First-principles data

Task: estimate the PET-OMat-S (machine-learned potential) result for a Cd dopant on a Zn site (site 2 of 2) in Be1 Hg1 Te4 Zn2 (space group No. 82) (1 in 10).
Answer: ΔE_sub 0.0 eV

Q: What does MS1 give for Pd substituting for Cu in Ag2CuSn (space group P4/mmm) (1 in 8) (remark: doubtful: it includes the strain energy of another functional's geometry)?
A: The ΔE_sub is -0.9 eV.

Q: What does DFT (r2SCAN) give for a Ga dopant on an In site (6-fold site) in In7 Sn3 (space group No. 186) (1 in 28)?
A: The ΔE_sub is 0.0 eV.

Task: estimate the hybrid DFT (HSE06) result for Li substituting for Pd in PdAl (space group P213) (1 in 16) (remark: doubtful).
Answer: ΔE_sub 1.5 eV